First-principles data

With PBE+D3, we obtain for the (110) surface of alpha-ZnCl2 (thickness t = 7.8 Å) (remark: doubtful: it includes the strain energy of another functional's geometry) a surface energy σ of 0.34 J/m².

Calculations on the (100) surface of D022 NbPd3 (I4/mmm) (3.9 Å film) with PBE yield a surface energy σ of 1.96 J/m².

With PBEsol, we obtain for the (001) surface of trirutile-type Li2TiF6 (thickness t = 4.5 Å) a surface energy σ of 0.28 J/m².

Calculations on the (001) surface of Na2Be2O3 (P2_1/c) (thickness t = 7.4 Å) with r²SCAN yield a surface energy σ of 0.90 J/m².

With PBEsol, we obtain for the (010) surface of Ta2O5 (Pmmn) (19.5 Å film) a surface energy σ of 0.74 J/m².

Calculations on the (110) surface of chalcopyrite BeSnAs2 (thickness t = 11.9 Å) with PET-MAD-S 1.6 (machine-learned potential) yield a surface energy σ of 0.84 J/m².

With PBE+D3, we obtain for the (100) surface of AlBP2 (C2/m) (thickness t = 17.6 Å) (remark: doubtful: it includes the strain energy of another functional's geometry) a surface energy σ of 0.94 J/m².

With PBE, we obtain for the (11-20) surface of Zn5S2Se2Te (R3m) (thickness t = 8.1 Å) a surface energy σ of 0.23 J/m².